Task: estimate the ωB97M-V//ωB97X-D3(BJ) result for the association complex formed by SnH(CH$_3$)$_3$ and BH$_3$ in the gas phase before they exchange ligands to yield SnH$_2$(CH$_3$)$_2$ and BH$_2$CH$_3$ (total electron spin 0) (remark: not checked against measurements).
Answer: enthalpy relative to the separated reactants at 298 K -73.4 kJ mol⁻¹

Task: estimate the ωB97M-V//ωB97X-D3(BJ) result for the post-reaction complex of the gas-phase protolysis TaH$_3$Br$_2$ + H$_2$ → TaH$_4$Br + HBr (total electron spin 0) (remark: not checked against measurements).
Answer: enthalpy relative to the separated reactants at 298 K 151.9 kJ mol⁻¹